Computed values

| formula | symmetry | case | theory | strain energy per atom [meV/atom] | average in-plane stress (tensile positive) [GPa] |
|---|---|---|---|---|---|
| InAl3N4 | Pm | +3% biaxial strain in the (001) plane | MACE-MPA-0+D3(BJ) (machine-learned potential) | 21.76 | 9.765 |